Calculated properties

Crystal & Symmetry & System & Method & Remark & Result \\
\hline
tetragonal calcium titanium trioxide & - & -1.5% strain applied along the [110] axis & r2SCAN+D3(BJ) & - & directionally averaged hole effective mass (harmonic mean) 0.697 mₑ; energy relative to the unstrained structure 2.453 meV atom⁻¹; axial stress under uniaxial loading (tensile positive) -4.804 GPa \\
cadmium metagermanate (CdGeO$_{3}$) & R$\bar{3}$c & pressure: 20 GPa & PBEsol & - & directionally averaged hole effective mass (harmonic mean) 1.842 mₑ \\
carbon dioxide (CO$_{2}$) & Pbcn & - & BEEF-vdW & doubtful & directionally averaged hole effective mass (harmonic mean) 3.713 mₑ \\
BaMg2P2O8 & P-3 & - & TASK & doubtful & directionally averaged hole effective mass (harmonic mean) 7.285 mₑ \\